{"formula": "4H-CSi", "case": "carbon-site chlorine paired with silicon-site vanadium, on the quasi-cubic site of C and the quasi-cubic site of Si, net spin 2 μB at charge +2 and 3 μB at charge +1", "xc": "HISS", "remark": "the spin is unsure; such values missed their lab check", "E(q = +2, R_eq of q = +1) − E(q = +2, R_eq of q = +2) [eV]": 0.77, "S_HR in charge state +2, from the geometry of charge state +1": 15, "effective phonon energy ħΩ in charge state +2, along the +2/+1 configuration coordinate [meV]": 49, "E(q = +1, R_eq of q = +2) − E(q = +1, R_eq of q = +1) [eV]": 0.43, "S_HR in charge state +1, from the geometry of charge state +2": 8.2, "effective phonon energy ħΩ in charge state +1, along the +2/+1 configuration coordinate [meV]": 45}